DFT results

## Y/Ta co-substituted Hf0.5Zr0.5O2 (monoclinic, P21/c) with cation fractions of 6.25% and 6.25%, respectively, stress-free, Hf14Zr14Y2Ta2O64 SQS supercell, one configuration
r2SCAN+rVV10 results
mean static permittivity (at fixed strain): 19.0
lowest principal static permittivity (at fixed strain): 15.4
middle principal static permittivity (at fixed strain): 20.0
highest principal static permittivity (at fixed strain): 21.6

## monoclinic (P21/c) HfO2 with Gd on 3.12% of the cation sites and Ta on 3.12% of the cation sites, stress-free, one quasi-random Hf30GdTaO64 cell
LDA results
mean static permittivity (at fixed strain): 17.8
lowest principal static permittivity (at fixed strain): 14.4
middle principal static permittivity (at fixed strain): 18.5
highest principal static permittivity (at fixed strain): 20.5

## P21/c ZrO2 with 12.5% of the cations replaced by La, charge-balanced by O vacancies at 3.12% site concentration, polar-phase (111) in-plane lattice, ε∥ = +2%, this phase in its lowest-energy epitaxial orientation, single quasirandom Zr28La4O62 supercell
LDA results
remark: not checked against measurements
mean static permittivity (at fixed strain): 22.1
static permittivity normal to the film (at fixed strain, with its long axis at about 55° to the film's normal, its twofold axis at about 55° to the film's normal and the normal within its obtuse angle): 22.0
mean optical permittivity: 5.34
lowest principal static permittivity (at fixed strain): 20.2
middle principal static permittivity (at fixed strain): 22.2
highest principal static permittivity (at fixed strain): 23.9

## P42/nmc-phase HfO2 whose cation sites are 6.25% Gd and whose O sites are 1.56% vacant, the vacancies compensating the dopant, polar-phase (111) in-plane lattice, ε∥ = -2%, this phase in its lowest-energy epitaxial orientation, single quasirandom Hf30Gd2O63 supercell
LDA results
remark: the same calculation in r2SCAN+rVV10 missed its lab check; the tetragonal cell is distorted, and is tetragonal only on average; linear only in small fields
mean static permittivity (at fixed strain): 26.0
static permittivity normal to the film (at fixed strain, with its fourfold axis at about 55° to the film's normal): 25.3
lowest principal static permittivity (at fixed strain): 19.5
middle principal static permittivity (at fixed strain): 27.4
highest principal static permittivity (at fixed strain): 31.2

## monoclinic (P21/c) HfO2 with Mg on 3.12% of the cation sites and compensating vacancies on 1.56% of the O sites, clamped to the polar phase's (001) plane at 0% biaxial strain, in its own lowest orientation, one quasi-random Hf31MgO63 cell
LDA results
remark: not checked against measurements
mean static permittivity (at fixed strain): 17.1
static permittivity normal to the film (at fixed strain, with its long axis along the film's normal and its twofold axis in the film's plane): 14.4
mean optical permittivity: 4.93
lowest principal static permittivity (at fixed strain): 14.1
middle principal static permittivity (at fixed strain): 18.2
highest principal static permittivity (at fixed strain): 19.0

## rutile TiO2, (100) film strained 50% of the way to the lattice of WO2, space group Pnnm, the ideal rutile cell's axes, single domain at 0 K and fixed strain
r2SCAN+rVV10 with PBEsol's Born charges and ε∞ results
remark: this method missed its lab check; its symmetry isn't settled; undoped rutile TiO2 comes out much too soft
mean static permittivity: 228
static permittivity normal to the film: 164
static permittivity along a: 164
static permittivity along b: 287
static permittivity along c: 233

## rutile cell of 8 TiO2 formula units with substitution of 1 Ba for Ti and 2 F for O, Imm2 symmetry, lowest in energy of the configurations tested, zero-stress cell, axes as in ideal rutile (a ≤ b), single domain at constant strain and 0 K
PBEsol results
remark: the same calculation in r2SCAN+rVV10 missed its lab check; the rutile cell is partly reconstructed; undoped rutile TiO2 comes out much too soft
mean static permittivity: 33.0
static permittivity along a: 34.0
static permittivity along b: 34.0
static permittivity along c: 31.0

## polar Pca2₁ Hf0.5Zr0.5O2 containing Zn on 3.12% of cation sites together with compensating O-site vacancies on 1.56% of O sites, stress-free, Zr16Hf15ZnO63 SQS supercell, one configuration
r2SCAN+rVV10 results
mean static permittivity (at fixed strain): 23.0
static permittivity along the long axis a (at fixed strain): 19.9
static permittivity along b (at fixed strain): 24.4
static permittivity along the polar axis c (at fixed strain): 24.9

## Zr-substituted perovskite SrTiO3 (4 Zr on Ti sites per 8 formula units), one quasi-random cell, stress-free, space group Cc, pseudocubic axes a ≤ b ≤ c, single domain at 0 K and fixed strain
PBEsol results
remark: the same calculation in r2SCAN+rVV10 missed its lab check; the cell is polar, so this may be a frozen ferroelectric's response; omits the quantum motion that keeps real SrTiO3 non-polar
mean static permittivity: 65.0
static permittivity along a: 71.3
static permittivity along b: 61.8
static permittivity along c: 61.8

## polar orthorhombic (Pca21) Hf0.5Zr0.5O2 with Ce on 6.25% of the cation sites, (111) film, -3% biaxial strain, one Hf15Zr15Ce2O64 SQS
r²SCAN results
remark: not checked against measurements
mean static permittivity (at fixed strain): 23.9
static permittivity normal to the film (at fixed strain): 26.0
mean optical permittivity: 5.02
static permittivity along the long axis a (at fixed strain): 20.2
static permittivity along b (at fixed strain): 24.8
static permittivity along the polar axis c (at fixed strain): 26.8

## rutile TiO2–GeO2 with (101) superlattice ordering, stress-free stack of alternating 1- and 1-cation-plane slabs, P21/c, ideal rutile coordinate system, evaluated for one domain at 0 K and constant strain
PBEsol results
remark: the same calculation in r2SCAN+rVV10 missed its lab check; a very soft mode makes the permittivity uncertain normal to the layers; undoped rutile TiO2 comes out much too soft
mean static permittivity: 580
static permittivity normal to the layers: 111
static permittivity along a: 810
static permittivity along b: 830
static permittivity along c: 102

## P42/nmc-phase ZrO2 whose cation sites are 18.8% Bi and whose O sites are 4.69% vacant, the vacancies compensating the dopant, stress-free, Zr26Bi6O61 SQS supercell, one configuration
PBEsol results
remark: the same calculation in r2SCAN+rVV10 missed its lab check; the tetragonal cell is distorted, and is tetragonal only on average; the cell is held, and may deform if free
mean static permittivity (at fixed strain): 42.9
lowest principal static permittivity (at fixed strain): 32.3
middle principal static permittivity (at fixed strain): 44.2
highest principal static permittivity (at fixed strain): 52.2

## rutile-type TiO2 with 2 substitutional Al on the Ti sublattice and 1 vacancy on the O sublattice per 8-formula-unit cell, lowest-energy configuration found, (001) film under +1% biaxial strain, space group Cm, ideal rutile axes with a ≤ b, single domain at 0 K and constant strain
PBEsol results
remark: the same calculation in r2SCAN+rVV10 missed its lab check; undoped rutile TiO2 comes out much too soft
mean static permittivity: 46.4
static permittivity normal to the film: 81.8
static permittivity along a: 28.6
static permittivity along b: 28.6
static permittivity along c: 81.9

## lead-doped TiO2 anatase (1 Pb in place of titanium and 1 vacant oxygen site in 12 formula units), stress-free P1 cell, most stable atomic arrangement found, axes from the ideal anatase lattice (a ≤ b), evaluated for a single domain at 0 K with strain clamped
PBEsol results
remark: the same calculation in r2SCAN+rVV10 missed its lab check; the anatase cell is partly reconstructed
mean static permittivity: 38.0
static permittivity along a: 38.7
static permittivity along b: 47.2
static permittivity along c: 28.1

## P42/nmc-phase HfO2 whose cation sites are 6.25% Al and whose O sites are 1.56% vacant, the vacancies compensating the dopant, polar-phase (111) in-plane lattice, ε∥ = +1%, this phase in its lowest-energy epitaxial orientation, single quasirandom Hf30Al2O63 supercell
PBEsol results
remark: the same calculation in r2SCAN+rVV10 missed its lab check; the tetragonal cell is distorted, and is tetragonal only on average
mean static permittivity (at fixed strain): 34.2
static permittivity normal to the film (at fixed strain, with its fourfold axis at about 55° to the film's normal): 32.6
lowest principal static permittivity (at fixed strain): 21.8
middle principal static permittivity (at fixed strain): 37.3
highest principal static permittivity (at fixed strain): 43.5

## polar Pca2₁ Hf0.5Zr0.5O2 containing Y on 12.5% of cation sites together with compensating O-site vacancies on 3.12% of O sites, (001) film, -2% biaxial strain, one Hf14Zr14Y4O62 SQS
r2SCAN+rVV10 results
remark: not checked against measurements
mean static permittivity (at fixed strain): 23.2
static permittivity normal to the film (at fixed strain): 27.7
mean optical permittivity: 4.74
static permittivity along the long axis a (at fixed strain): 19.5
static permittivity along b (at fixed strain): 22.2
static permittivity along the polar axis c (at fixed strain): 27.7

## monoclinic (P21/c) Hf0.5Zr0.5O2 with Sc on 6.25% of the cation sites, compensating vacancies on 1.56% of the O sites and uncompensated vacancies on 1.56% of the O sites, stress-free, one quasi-random Hf15Zr15Sc2O62 cell
r2SCAN+rVV10 results
remark: not checked against measurements
mean static permittivity (at fixed strain): 18.3
mean optical permittivity: 4.86
lowest principal static permittivity (at fixed strain): 15.4
middle principal static permittivity (at fixed strain): 19.1
highest principal static permittivity (at fixed strain): 20.4

## rutile TiO2 with 2 La for Ti and 1 O vacancy in 8 formula units, lowest arrangement found, (101) film clamped to the lattice of MoO2, space group P1, the ideal rutile cell's axes, single domain at 0 K and fixed strain
LDA results
remark: the same calculation in r2SCAN+rVV10 missed its lab check; the rutile cell is probably only metastable; the rutile cell is partly reconstructed; for one orientation of the dopants; undoped rutile TiO2 comes out much too soft
mean static permittivity: 21.9
static permittivity normal to the film: 27.3
static permittivity along a: 20.7
static permittivity along b: 20.0
static permittivity along c: 24.9

## polar Pca2₁ HfO2 containing Ca on 3.12% of cation sites together with compensating O-site vacancies on 1.56% of O sites, (001) film, +2% biaxial strain, one Hf31CaO63 SQS
LDA results
remark: not checked against measurements
mean static permittivity (at fixed strain): 23.0
static permittivity normal to the film (at fixed strain): 23.0
mean optical permittivity: 5.09
static permittivity along the long axis a (at fixed strain): 20.4
static permittivity along b (at fixed strain): 25.7
static permittivity along the polar axis c (at fixed strain): 23.0

## monoclinic (P21/c) Hf0.5Zr0.5O2 with Ca on 3.12% of the cation sites and compensating vacancies on 1.56% of the O sites, stress-free, one quasi-random Zr16Hf15CaO63 cell
r2SCAN+rVV10 results
mean static permittivity (at fixed strain): 18.3
lowest principal static permittivity (at fixed strain): 15.2
middle principal static permittivity (at fixed strain): 19.2
highest principal static permittivity (at fixed strain): 20.5

## a (111) superlattice of rock-salt MgO and BeO, 4 and 2 cation planes in turn, stress-free, space group Cm, pseudocubic axes a ≤ b ≤ c, single domain at 0 K and fixed strain
LDA results
remark: not checked against measurements; the rock-salt cell is partly reconstructed; functionals give different space groups; r2SCAN+rVV10 misses the rise in permittivity seen in real (Be,Mg)O films
mean static permittivity: 10.2
static permittivity normal to the layers: 9.53
static permittivity along a: 9.63
static permittivity along b: 9.86
static permittivity along c: 11.2

## rutile TiO2 with 1 Sr for Ti and 2 interstitial H in 8 formula units, lowest arrangement found, stress-free, space group Cm, the ideal rutile cell's axes a ≤ b, single domain at 0 K and fixed strain
PBEsol results
remark: the same calculation in r2SCAN+rVV10 missed its lab check; the rutile cell is partly reconstructed; functionals disagree on how polar it is; undoped rutile TiO2 comes out much too soft
mean static permittivity: 39.5
static permittivity along a: 39.5
static permittivity along b: 42.7
static permittivity along c: 36.3

## P21/c monoclinic phase of Hf0.5Zr0.5O2 with Sn dopants occupying 6.25% of cation sites, polar-phase (001) in-plane lattice, ε∥ = 0%, this phase in its lowest-energy epitaxial orientation, single quasirandom Hf15Zr15Sn2O64 supercell
PBEsol results
remark: not checked against measurements
mean static permittivity (at fixed strain): 19.3
static permittivity normal to the film (at fixed strain, with its long axis along the film's normal and its twofold axis in the film's plane): 16.1
mean optical permittivity: 5.15
lowest principal static permittivity (at fixed strain): 15.8
middle principal static permittivity (at fixed strain): 20.6
highest principal static permittivity (at fixed strain): 21.5

## polar orthorhombic (Pca21) HfO2 with Eu on 6.25% of the cation sites and compensating vacancies on 1.56% of the O sites, stress-free, one quasi-random Hf30Eu2O63 cell
r2SCAN+rVV10 results
mean static permittivity (at fixed strain): 21.3
static permittivity along the long axis a (at fixed strain): 18.9
static permittivity along b (at fixed strain): 22.6
static permittivity along the polar axis c (at fixed strain): 22.5

## P42/nmc-phase Hf0.5Zr0.5O2 whose cation sites are 3.12% Mg and whose O sites are 1.56% vacant, the vacancies compensating the dopant, polar-phase (111) in-plane lattice, ε∥ = 0%, this phase in its lowest-energy epitaxial orientation, single quasirandom Zr16Hf15MgO63 supercell
LDA results
remark: the same calculation in r2SCAN+rVV10 missed its lab check
mean static permittivity (at fixed strain): 45.6
static permittivity normal to the film (at fixed strain, with its fourfold axis at about 55° to the film's normal): 44.9
lowest principal static permittivity (at fixed strain): 20.2
middle principal static permittivity (at fixed strain): 56.6
highest principal static permittivity (at fixed strain): 60.2

## polar Pca2₁ HfO2 containing Y on 6.25% of cation sites together with compensating O-site vacancies on 1.56% of O sites, (111) film, +3% biaxial strain, one Hf30Y2O63 SQS
r²SCAN results
remark: not checked against measurements
mean static permittivity (at fixed strain): 29.3
static permittivity normal to the film (at fixed strain): 26.5
mean optical permittivity: 4.60
static permittivity along the long axis a (at fixed strain): 20.5
static permittivity along b (at fixed strain): 30.3
static permittivity along the polar axis c (at fixed strain): 37.2

## Lu/Nb co-substituted ZrO2 (monoclinic, P21/c) with cation fractions of 6.25% and 6.25%, respectively, stress-free, Zr28Lu2Nb2O64 SQS supercell, one configuration
r2SCAN+rVV10 results
mean static permittivity (at fixed strain): 20.5
lowest principal static permittivity (at fixed strain): 16.4
middle principal static permittivity (at fixed strain): 21.7
highest principal static permittivity (at fixed strain): 23.3

## rutile TiO2 with 1 Dy for Ti and 1 F for O in 8 formula units, lowest arrangement found, stress-free, space group Cm, the ideal rutile cell's axes a ≤ b, single domain at 0 K and fixed strain
PBEsol results
remark: the same calculation in r2SCAN+rVV10 missed its lab check; undoped rutile TiO2 comes out much too soft
mean static permittivity: 61.2
static permittivity along a: 61.4
static permittivity along b: 61.4
static permittivity along c: 60.8

## Si-doped t-HfO2 (P42/nmc, 6.25% Si on cation sites), polar-phase (111) in-plane lattice, ε∥ = 0%, this phase in its lowest-energy epitaxial orientation, single quasirandom Hf30Si2O64 supercell
r2SCAN+rVV10 results
remark: this method missed its lab check; the tetragonal cell is distorted, and is tetragonal only on average; linear only in small fields; functionals disagree widely
mean static permittivity (at fixed strain): 104.6
static permittivity normal to the film (at fixed strain, with its fourfold axis at about 55° to the film's normal): 100.6
lowest principal static permittivity (at fixed strain): 19.3
middle principal static permittivity (at fixed strain): 38.5
highest principal static permittivity (at fixed strain): 256.1

## P21/c ZrO2 with 6.25% of the cations replaced by Ca, charge-balanced by O vacancies at 3.12% site concentration, stress-free, Zr30Ca2O62 SQS supercell, one configuration
r²SCAN results
mean static permittivity (at fixed strain): 19.7
lowest principal static permittivity (at fixed strain): 16.9
middle principal static permittivity (at fixed strain): 20.6
highest principal static permittivity (at fixed strain): 21.8

## P42/nmc ZrO2 containing 3.12 cation% Sn and non-compensating O vacancies on 1.56% of the O sublattice, stress-free, Zr31SnO63 SQS supercell, one configuration
HSE06 results
remark: the same calculation in r2SCAN+rVV10 missed its lab check
mean static permittivity (at fixed strain): 51.8
lowest principal static permittivity (at fixed strain): 19.2
middle principal static permittivity (at fixed strain): 67.5
highest principal static permittivity (at fixed strain): 68.7

## P21/c HfO2 with 9.38% of the cations replaced by Mn, charge-balanced by O vacancies at 4.69% site concentration, stress-free, Hf29Mn3O61 SQS supercell, one configuration
LDA results
mean static permittivity (at fixed strain): 17.0
lowest principal static permittivity (at fixed strain): 15.0
middle principal static permittivity (at fixed strain): 17.7
highest principal static permittivity (at fixed strain): 18.3